Within PBEsol with a finer k-mesh on r2SCAN+rVV10 geometries, the Mo/o-Hf$_{0.5}$Zr$_{0.5}$O$_{2}$/Mo stack in short circuit ((001)-oriented Pca2_1 film, (110)-oriented metal) (8 cation planes thick, ordered alloy, bcc Mo strained to fit the film, abrupt single-domain model, polarization counted from cubic fluorite, with 1/2 O added and 1/2 H added for each outermost cation at its top interface, at the bottom electrode) (remark: the same calculation in r2SCAN+rVV10 missed its lab check; includes any change in the interface's bonding) is found to have a change in the electron barrier on polarization switching (pointing away from the electrode minus toward it) of 0.17 eV.